Q: What does r2SCAN give for Cs2BiVO4(O2) (space group P212121)?
A: The net magnetic moment is 0.00 μB per atom.